DFT results

tetragonal molybdenum disilicide in I4/mmm
functional: RPBE
remark: not checked against measurements; may not be converged with the cell's size
E_f(Schottky) per formula unit, defects at infinite separation: 6.34 eV
formation energy of a well-separated antisite pair: 8.47 eV
Mo Frenkel defect formation energy per pair, non-interacting limit: 11.48 eV
Si Frenkel defect formation energy per pair, non-interacting limit: 6.99 eV